First-principles data

1. monoclinic LaCe3Ac2N6 in C2/m: r²SCAN size of the spin moment per cerium atom with spin-orbit interaction included 0.45 Bohr magnetons
2. orthorhombic SrLaPdAu in Amm2: r²SCAN ρλ figure of merit along the worst transport axis 22.6 ×10⁻¹⁶ Ω m²